DFT results

DFT (r2SCAN) gives Ga4 Sr3 [#71] an a of 4.328 Å, a unit cell dimension b of 4.786 Å, a cell parameter along the c axis of 19.48 Å, a mass per unit volume of 4.459 g/cm^3, a mean nearest-neighbor separation of 2.886 Å and a minimum distance between any two atoms of 2.491 Å.
DFT (r2SCAN) predicts that As1 Ba1 F1 [#12] has an a of 7.780 Å, a unit cell dimension b of 4.515 Å, a cell parameter along the c axis of 8.801 Å, a mass per unit volume of 5.186 g/cm^3, a mean nearest-neighbor separation of 2.594 Å and a conventional unit-cell parameter β of 106.7 deg.
hybrid DFT (HSE06) predicts that Sn substituting for Mg (site 2 of 2) in beta-MgMoO4 [C2/m] (1 in 8) has an a of 10.51 Å, a unit cell dimension b of 9.261 Å, a cell parameter along the c axis of 7.064 Å, an average distance from the dopant site to its 6 nearest neighbors of 2.382 Å and a volumetric strain based on volume per atom of 2.022 %.
DFT (PBEsol) predicts that Lu2 Mn1 Se4 [#141] has an a of 7.964 Å and a cell parameter along the c axis of 11.25 Å.
DFT (r2SCAN) gives a Li-on-Si substitution in Si2 Y1 [#191] (Li doping level: 12.5%) an a of 4.070 Å, a cell parameter along the c axis of 3.990 Å, an average distance from the dopant site to its 3 nearest neighbors of 2.322 Å and a volumetric strain based on volume per atom of -0.539 %.
DFT (r2SCAN) predicts that a Ga-on-Si substitution (site 4 of 4) in C1 Ge7 Si4 Sn4 [#1] (sublattice concentration 1/8) has an a of 3.965 Å, a unit cell dimension b of 7.022 Å, a cell parameter along the c axis of 13.90 Å, a mean shortest interatomic distance from the doping site of 2.060 Å and a volumetric strain based on volume per atom of 0.354 %.
DFT (r2SCAN) predicts that Pt1 S7 Sn3 Te1 [#160] has an a of 7.578 Å, a cell parameter along the c axis of 17.67 Å, a mass per unit volume of 5.119 g/cm^3, a mean nearest-neighbor separation of 2.504 Å and an average nearest-neighbor distance around Sn (CN = 6) of 2.640 Å.
DFT (r2SCAN) gives Au2 Ir1 Zn5 [#12] an a of 5.681 Å, a unit cell dimension b of 5.681 Å and a cell parameter along the c axis of 7.799 Å.
DFT (r2SCAN) gives a Br-on-O substitution (next to 4 Y) in Mo2 O7 Y2 [#227] (sublattice concentration 1/28) an a of 10.46 Å, an average distance from the dopant site to its 4 nearest neighbors of 2.652 Å and a volumetric strain based on volume per atom of 5.691 %.
DFT (PBEsol) gives Ni substituting for Cu (4-fold site) in Cu5ZnO8 [I-4m2] (1 in 10) (remark: doubtful) an a of 5.818 Å, a cell parameter along the c axis of 8.223 Å, an average distance from the dopant site to its 4 nearest neighbors of 1.842 Å and a volumetric strain based on volume per atom of -0.360 %.
DFT (r2SCAN) predicts that Rh3 Sn2 Y1 [#183] has an a of 5.679 Å and a cell parameter along the c axis of 4.220 Å.
DFT (r2SCAN) gives a Co-on-Mg substitution in rock salt MgSe [#225] (sublattice concentration 1/27) an a of 5.463 Å, an average distance from the dopant site to its 6 nearest neighbors of 2.668 Å and a volumetric strain based on volume per atom of -0.566 %.